third transition state in the aqueous cleavage of the Si-Si bond of SiH2(SiH3)-SiH3 (a cluster model of silicon) by OH⁻ with N(CH3)4⁺, 3 further explicit waters, etchant at 1 mol/L, its parts already together, associative path; at this point: H transfer / B3LYP-D4/C-PCM / Si–Si(leaving group) distance: 4.073 Å / magnitude of the imaginary frequency ν‡: 812 cm-1
gaseous Si(SiH3)Cl3⁺, doublet, cation of: trichloro(silyl)silane / ωB97X-D3(BJ) / Si–Si distance: 2.624 Å / distance from central Si to ligand Cl: 1.981 Å / Cl-Si-Cl angle (at the central atom): 117 degrees / Cl-Si-Si angle (at the central atom): 101 degrees
the intermediate in the aqueous cleavage of the Si-Si bond of Si(SiH3)(OH)2-SiH3 (a cluster model of silicon) by water (helped by H3PO4), 3 further explicit waters, etchant at 1 mol/L, direct path with no adduct; at this point: with the bond broken and a new group on the center / B3LYP-D4/C-PCM / Si–Si(leaving group) distance: 4.105 Å
reactant complex of the gas-phase oxidative addition Mo(CH2CHCH2)Cp(CO) + Si2H6 → Mo(CH2CHCH2)(SiH3)2Cp(CO), singlet / ωB97X-D3(BJ) / interatomic distance for the Si–Si bond that undergoes cleavage: 2.35 Å / breaking Si–Si bond order from Mayer analysis: 0.93 / Mo–Si distance for the shorter bond formed in the reaction: 2.54 Å / bond order from Mayer analysis of the shorter Mo–Si bond formed on going from reactants to products: 0.70 / Mo–Si distance for the longer bond formed in the reaction: 4.11 Å / Mayer bond order of the longer Mo-Si bond formed in the reaction: 0.03
the second transition state in the aqueous cleavage of the Si-Si bond of SiH(OH)-Si on an edge of a ten-atom cage cut from silicon and capped with H, as on a (100) face (a cluster model of silicon) by HF2⁻, 3 further explicit waters, etchant at 1 mol/L, associative path; at this point: Si-Si breaks / B3LYP-D4/C-PCM (remark: the vibrations don't confirm a saddle) / Si–Si(leaving group) distance: 3.775 Å / magnitude of the imaginary frequency ν‡: 28 cm-1
gas-phase oxidative addition Rh(Me-amd)(CO) + Si2H6 → Rh(Me-amd)(SiH3)2(CO), Me-amd: N,N'-dimethylacetamidinate / ωB97X-D3(BJ) (remark: the bond is only partly broken in the product) / r(Si···Si) in the product, broken bond: 2.78 Å / MBO(Si···Si) in the product, broken bond: 0.25 / r_Rh–Si (new bond, product geometry): 2.30 Å / Hirshfeld charge at the Rh center of the product: 0.24 e
second transition state in the aqueous cleavage of the Si-Si bond of Si(OH)3-SiH2BH3⁻ (a cluster model of boron-doped silicon) by HF, 3 further explicit waters, etchant at 1 mol/L, associative path; at this point: Si-Si breaks and 2 H transfers / B3LYP-D4/C-PCM / Si–Si(leaving group) distance: 3.191 Å / magnitude of the imaginary frequency ν‡: 252 cm-1
the second transition state in the aqueous cleavage of the Si-Si bond of Si(SiH3)(OH)2-SiH3 (a cluster model of silicon) by OH⁻, 3 further explicit waters, etchant at 1 mol/L, associative path; at this point: Si-Si breaks / B3LYP-D4/C-PCM / Si–Si(leaving group) distance: 2.676 Å / magnitude of the imaginary frequency ν‡: 67 cm-1
intermediate in the aqueous oxidation of the Si-Si bond of Si(SiH3)2(OH)-SiH3 (a cluster model of silicon) by H2O2, 6 further explicit waters, etchant at 1 mol/L, multistep oxidation; at this point: adduct / B3LYP-D4/C-PCM / Si–Si(leaving group) distance: 2.357 Å
first intermediate in the aqueous cleavage of the Si-Si bond of SiH3-SiH3 (a cluster model of silicon) by water (helped by ethylenediamine), 3 further explicit waters, etchant at 1 mol/L, associative path; at this point: adduct / B3LYP-D4/C-PCM / Si–Si(leaving group) distance: 2.355 Å / d(Si–O) of the new bond: 1.904 Å / angle between the newly bound group and the leaving group at the reaction center: 95 deg
intermediate in the aqueous oxidation of the Si-Si bond of Si(OSiH3)(SiH3)2-SiH3 (a cluster model of silicon under its native oxide) by H2O2, 3 further explicit waters, etchant at 1 mol/L, multistep oxidation; at this point: adduct / B3LYP-D4/C-PCM / Si–Si(leaving group) distance: 2.359 Å
first transition state in the aqueous oxidation of the Si-Si bond of SiH(GeH3)(SiH3)-SiH3 (a cluster model of SiGe) by HO2⁻, 3 further explicit waters, etchant at 1 mol/L, multistep oxidation; at this point: Si-O forms / B3LYP-D4/C-PCM (remark: the vibrations don't confirm a saddle) / Si–Si(leaving group) distance: 2.341 Å / magnitude of the imaginary frequency ν‡: 21 cm-1
first transition state in the aqueous cleavage of the Si-Si bond of Si(SiH3)F2-SiH3 (a cluster model of silicon) by water (helped by HF), 3 further explicit waters, etchant at 1 mol/L, associative path; at this point: Si-O forms and H transfer / B3LYP-D4/C-PCM / Si–Si(leaving group) distance: 2.351 Å / magnitude of the imaginary frequency ν‡: 339 cm-1 / Si-O distance (forming bond): 2.117 Å / angle between the forming bond and the leaving-group bond: 86 deg
the second intermediate in the aqueous cleavage of the Si-Si bond of SiF-Si under the dimer of a nine-atom cage cut from Si(100) and capped with H (a cluster model of silicon) by F⁻, 3 further explicit waters, etchant at 1 mol/L, associative path; at this point: with the bond broken and a new group on the center / B3LYP-D4/C-PCM / Si–Si(leaving group) distance: 3.871 Å
intermediate in the aqueous oxidation of the Si-Si bond of Si(SiH3)(CH3)(OH)-SiH3 (a cluster model of silicon with carbon) by peracetic acid, 3 further explicit waters, etchant at 1 mol/L, multistep oxidation; at this point: adduct / B3LYP-D4/C-PCM / Si–Si(leaving group) distance: 2.360 Å
second transition state in the aqueous oxidation of the Si-Si bond of Si(SiH3)2F-SiH3 (a cluster model of silicon) by HO2⁻, 3 further explicit waters, etchant at 1 mol/L, multistep oxidation; at this point: Si-O forms and Si-O breaks / B3LYP-D4/C-PCM / Si–Si(leaving group) distance: 2.354 Å / magnitude of the imaginary frequency ν‡: 45 cm-1